Formula & System & Theory & Remark & Result \\
\hline
amorphous HfO2 with 6.7 OH per nm² & reaction HfCl4 → HfCl3* + Cl* at a full inhibitor layer of FC6H4NH2 (bound by FC6H4NH2 + OH* → C6H5NF* + H2O; 3.3 per nm²), 1.19 nm² cell & r²SCAN+rVV10 & not checked against measurements; one patch of a glass that a learned potential made; the top may be a constrained point on the way into the layer; the top of the way in, as none of the reaction's own was located & transition-state energy (relative to the separated reactants) 0.13 eV; shift of the transition-state energy by the inhibitor (inhibited less uninhibited surface, each at its best site) 2.41 eV \\
clean TiN(100) & reaction Ru(cymene)(chd) → Ru(chd)* + cymene* (Ru(cymene)(chd) = (1,3-cyclohexadiene)(p-cymene)ruthenium) at a full inhibitor layer of bis(dimethylamino)dimethylsilane (bound by SiMe2(NMe2)2 → SiC4H12N* + C2H6N*; 1.1 per nm²), 1.78 nm² supercell, gas pressure 10 Pa & transition-state theory on r²SCAN+rVV10 & not checked against measurements; from a constrained structure, not a true saddle; its electronic state is in doubt; the final products' energy is unknown; with estimated vibrations & log10 of the net rate per site in s⁻¹, ignoring competing reactions (150 °C) -52.6; log10 of the net rate per site in s⁻¹, ignoring competing reactions (250 °C) -43.1; log10 of the net rate per site in s⁻¹, ignoring competing reactions (350 °C) -36.5 \\
bare Cu(111) & reaction Ru(tmm)(CO)3 → Ru(tmm)(CO)2* + CO* (Ru(tmm)(CO)3 = tricarbonyl(trimethylenemethane)ruthenium) at a full inhibitor layer of imidazole (bound by imidazole → C3H3N2* + ½ H2; 6.1 per nm²), less one molecule per cell,, 1.48 nm² cell, gas at 10 Pa & transition-state theory on rev-vdW-DF2//r²SCAN+rVV10 & not checked against measurements; a surface atom is drawn up, over an unknown barrier; an unconfirmed saddle; the product can fall back, so it assumes a further step that takes 1 s; with estimated vibrations & log10 of the net rate per site in s⁻¹, ignoring competing reactions (150 °C) -28.8; log10 of the net rate per site in s⁻¹, ignoring competing reactions (250 °C) -25.8; log10 of the net rate per site in s⁻¹, ignoring competing reactions (350 °C) -23.8 \\
methylated amorphous SiO2 (a model of SiOCH), with 2.8 Si-CH3 and 1.4 OH per nm² & reaction Ru(tmm)(CO)3 → Ru(tmm)(CO)2* + CO (Ru(tmm)(CO)3 = tricarbonyl(trimethylenemethane)ruthenium) at a full inhibitor layer of (tert-butyl)(dimethylamino)dimethylsilane (bound by SiMe2(tBu)(NMe2) + H* → SiC6H15* + C2H7N; 0.7 per nm²), 1.45 nm² cell & ωB97M-V//r²SCAN+rVV10 & not checked against measurements; one patch of a glass that a learned potential made; the slab may have a lower form & reaction energy (from the separated reactants to the separated products) 0.93 eV \\
pristine W(110) & reaction [C6H6N]* + WF6 → F* + [C6H6N]WF5* at a full inhibitor layer of aniline (bound by aniline → C6H6N* + ½ H2; 2.7 per nm²), 1.48 nm² supercell, gas pressure 10 Pa & transition-state theory on r²SCAN+rVV10 & not checked against measurements; from a constrained structure, not a true saddle; with estimated vibrations & log10 of the reverse rate constant in s⁻¹ (400 °C) 5.3 \\
amorphous Al2O3 with 7.2×10¹⁴ OH/cm² & reaction [C6H6N]* + GaCl3 → Cl* + [C6H6N]GaCl2 at a full inhibitor layer of aniline (bound by aniline + OH* → C6H6N* + H2O; 4.5 per nm²), 1.11 nm² supercell, gas pressure 10 Pa & transition-state theory on r²SCAN+rVV10 & not checked against measurements; an unconfirmed saddle; one patch of a glass that a learned potential made; the slab has a lower form; with estimated vibrations & log10 of the prefactor of the reaction from the adsorbed state in s⁻¹ (250 °C) 13.1; log10 of the rate constant of the reaction from the adsorbed state in s⁻¹ (250 °C) -4.0 \\
pristine Ru(0001) & reaction HfCl4 → HfCl4* (between the inhibitors) at a full inhibitor layer of butyltrihydroxysilane (bound by Si(nBu)(OH)3 → SiC4H11O3* + ½ H2; 5.1 per nm²), less one molecule per cell,, 1.57 nm² supercell, gas pressure 10 Pa & transition-state theory on optB88-vdW//r²SCAN+rVV10 & not checked against measurements; from a constrained structure, not a true saddle; the reference layer relaxed to a lower form; the top may be a constrained point on the way into the layer; with estimated vibrations & log10 of the net rate per site in s⁻¹, ignoring competing reactions (150 °C) -5.3; log10 of the net rate per site in s⁻¹, ignoring competing reactions (250 °C) -4.3; log10 of the net rate per site in s⁻¹, ignoring competing reactions (350 °C) -3.7 \\
β-Si3N4(0001) with 6.0 OH and 6.0 NH per nm², carrying the product of O-H* + Ru(cymene)(chd) → O-Ru(cymene)(chd·H)* & reaction Ru(cymene)(chd·H)* + H2 → Ru(chd·H)(H2)* + cymene, 1.50 nm² cell & rev-vdW-DF2//r²SCAN+rVV10 & not checked against measurements; the slab has a lower form & reaction energy (from the separated reactants to the separated products) 1.07 eV \\